crystal; space group; functional; result
HgInBr; P4/nmm, #129; r2SCAN+rVV10; "Im ε_inter at ħω = 0.5 eV 0.23; Im ε_inter at ħω = 0.75 eV 2.9; Im ε_inter at ħω = 1 eV 3.2; Im ε_inter at ħω = 1.25 eV 3.5; Im ε_inter at ħω = 1.5 eV 4.4; Im ε_inter at ħω = 2 eV 7.0"
TiNbFe2; P4/mmm; r2SCAN; "Im ε_inter at ħω = 0.5 eV 39; Im ε_inter at ħω = 0.75 eV 28; Im ε_inter at ħω = 1 eV 28; Im ε_inter at ħω = 1.25 eV 34; Im ε_inter at ħω = 1.5 eV 32; Im ε_inter at ħω = 2 eV 21"
ordered Hf0.5Zr0.5ZnGa; P-3m1, #164; r2SCAN; "Im ε_inter at ħω = 3 eV 15; Im ε_inter at ħω = 5 eV 14"
Ca2Pd6SiP; Pmmn, #59; r2SCAN; "Im ε_inter at ħω = 0.5 eV 64; Im ε_inter at ħω = 0.75 eV 28; Im ε_inter at ħω = 1 eV 20; Im ε_inter at ħω = 1.25 eV 19; Im ε_inter at ħω = 1.5 eV 18; Im ε_inter at ħω = 2 eV 13"
Ag6Al; R-3, #148; r2SCAN; "Im ε_inter at ħω = 0.5 eV 56; Im ε_inter at ħω = 0.75 eV 46; Im ε_inter at ħω = 1 eV 19; Im ε_inter at ħω = 1.25 eV 9.5; Im ε_inter at ħω = 1.5 eV 5.7; Im ε_inter at ħω = 2 eV 2.7"
Y6AsTe3S2; C2/m, #12; r2SCAN+rVV10; "Im ε_inter at ħω = 0.5 eV 49; Im ε_inter at ħω = 0.75 eV 37; Im ε_inter at ħω = 1 eV 11; Im ε_inter at ħω = 1.25 eV 5.7; Im ε_inter at ħω = 1.5 eV 7.0; Im ε_inter at ħω = 2 eV 9.9"
MgRhPtGa; F-43m, #216; r2SCAN; "Im ε_inter at ħω = 0.5 eV 34; Im ε_inter at ħω = 0.75 eV 28; Im ε_inter at ħω = 1 eV 22; Im ε_inter at ħω = 1.25 eV 20; Im ε_inter at ħω = 1.5 eV 18; Im ε_inter at ħω = 2 eV 15"
La4RhPSe2; P2/m; r2SCAN+rVV10; "Im ε_inter at ħω = 0.5 eV 32; Im ε_inter at ħω = 0.75 eV 13; Im ε_inter at ħω = 1 eV 6.6; Im ε_inter at ħω = 1.25 eV 4.1; Im ε_inter at ħω = 1.5 eV 4.1; Im ε_inter at ħω = 2 eV 7.5"